Simulation summary

Within r²SCAN, a neutral Se vacancy (next to 4 Zn) in HgZn3S3Se (R3m) (48-atom cell, from the pure elements) is found to have a defect formation enthalpy ΔH_f of 3.89 eV.
Ba₂Ga₇Sn (C222) was studied in r²SCAN, where its lattice parameter a equals 6.606 Å, its b-axis lattice constant equals 6.628 Å and its cell length c equals 10.75 Å.
Ta₃Ru (Fm3̄m) was studied in r²SCAN, where its V/N equals 16.6 Å³/atom.
ZrNbAlC (P6̄m2) was studied in r2SCAN+rVV10, where its V/N equals 15.7 Å³/atom.
Lu substituting for Y in ThSi2-type YSi2 (I41/amd) (1 in 10) was studied in SevenNet-0 (machine-learned potential), where its substitutional energy equals 0.32 eV.
Within PBEsol+D3, Au2HgSiSTe2Se (Cm) (remark: doubtful: it includes the strain energy of another functional's geometry) is found to have a ΔE_f of -0.09 eV atom⁻¹.
An ultrathin sheet of Sn₂PtSe₆ (R3̄) (1-layer) was studied in r2SCAN+rVV10, where its valence band maximum below the vacuum level equals 6.37 eV.
A chromium substitutional on niobium (Cr_{Nb}) in NbCo₂ (Fd3̄m) (site fraction 1/8) was studied in PBEsol+SOC (remark: doubtful), where its net μ_spin per cell equals 6.028 μB.
Within r²SCAN, a neutral Ru vacancy in LaBiRu2O6 (Imm2) (30-atom cell) is found to have a DOS within ~0.4 eV of E_F of 0.314 states/eV per atom, a spin polarization near E_F of -83.59 %, a net μ_spin per cell of 8 μB and a maximum local spin moment of 1.088 μB.
Within HSE, Nb₂W₅C₇ (P6̄m2) is found to have a DOS within ~0.4 eV of E_F of 0.263 states/eV per atom.
A calcium substitutional on magnesium (Ca_{Mg}) in MgV₂O₄ (I4₁/amd) (site fraction 1/4) was studied in HSE (remark: not the ground state), where its DOS within ~0.4 eV of E_F equals 0.001 states/eV per atom, its net μ_spin per cell equals 16 μB and its maximum local spin moment equals 1.667 μB.
As measured, undoped ZnGeAs2 (chalcopyrite, I-42d) has a band gap of 1.15 eV (at Γ). Within r2SCAN0, a lead substitutional on germanium (Pb_{Ge}) in chalcopyrite ZnGeAs₂ (site fraction 1/10) is found to have a calculated widest DOS gap near the Fermi level E_F of 1.808 eV and a calculated occupied-unoccupied gap of 1.808 eV.
A neutral Mg vacancy (8-fold site) in Mg10LaPd2 (P-1) (26-atom cell) was studied in HSE, where its DOS within ~0.4 eV of E_F equals 0.426 states/eV per atom.
Within r2SCAN+D3(BJ), the (001) surface of Ca₂RhF₈ (C2/m) (12.7 Å thick film) is found to have a maximum local spin moment of 0.641 μB.
The (010) surface of IrAsTe (Pca2₁) (6.2 Å thick film) was studied in HSE, where its calculated min. direct gap equals 1.490 eV.
Within rev-vdW-DF2, the (110) surface of CsCl-type CaHg (Pm-3m) (13.1 Å film) is found to have a DOS within ~0.2 eV of E_F of 0.602 states/eV per atom.
The (110) surface of MnFe₂Ni₂ (P4/mmm) (6.9 Å thick film) was studied in r²SCAN, where its specific surface energy equals 2.14 J m-2.
Within r²SCAN, LaY₃O₆ (Cm) is found to have a polycrystalline transverse sound velocity of 2.731 km/s and a Debye temperature from elastic wave velocities of 377.1 K.
Within DFT-LDA, Ba₃Ag₄Sn₂ (C2/m) is found to have a DOS within ~0.2 eV of E_F of 0.658 states/eV per atom.
Within r²SCAN, ordered Na₀.₂₅Li₀.₇₅S (C222) is found to have an electron band mass of 0.69 m₀.
Within SCAN, an ultrathin sheet of beta-CuI (P3̄m1) (1-layer) is found to have an electron band mass of 0.32 m₀.
Cu2FeGeSe4 (Fmm2) was studied in PBEsol+DMFT, where its maximum PM-phase persistent d-shell moment equals 3.024 μB and its max. instantaneous d moment equals 3.126 μB.
Within GGA-PBEsol, a neutral indium antisite on the hafnium site (In_{Hf}) (site 2 of 2) in Hf₂InTe₄ (P2/m) (supercell of 28 atoms) is found to have a DOS within ~0.4 eV of E_F of 0.355 states/eV per atom.
CaNiO3 (R-3c) was studied in r²SCAN, where its V/N equals 10.0 Å³/atom.
Neutral interstitial carbon (Cᵢ) in trigonal BaSi₂ (supercell of 27 atoms) was studied in HSE, where its DOS within ~0.4 eV of E_F equals 0.285 states/eV per atom.
Within DFT-LDA, In₂Ga₃AlSb₆ (Pm) is found to have a calculated occupied-unoccupied gap of 0.040 eV.
Within HSE, YScN₂ (R3̄m) is found to have a calculated bandgap of 0.95 eV.
Within RS-DDH, a gallium substitutional on cadmium (Ga_{Cd}) (site 2 of 2) in AcCd₂BiO₆ (R3) (site fraction 1/6) is found to have a calculated widest DOS gap near the Fermi level E_F of 1.741 eV and a calculated occupied-unoccupied gap of 0.000 eV.
The (110) surface of Ir₅Rh₄Co (P4/mmm) (7.6 Å thick film) was studied in r²SCAN, where its calculated bandgap equals 0.00 eV.
A nickel substitutional on zirconium (Ni_{Zr}) in zircon-type ZrSiO₄ (site fraction 1/6) was studied in BEEF-vdW, where its net μ_spin per cell equals 3.999 μB and its maximum local spin moment equals 1.846 μB.
Within rev-vdW-DF2, the (110) surface of Ta₅Ru (P4/mmm) (4.5 Å thick film) is found to have a DOS within ~0.2 eV of E_F of 1.294 states/eV per atom.
Within r²SCAN, a neutral platinum antisite on the titanium site (Pt_{Ti}) in TiMo₅PtAl (Pmm2) (supercell of 32 atoms) is found to have a DOS within ~0.4 eV of E_F of 0.764 states/eV per atom.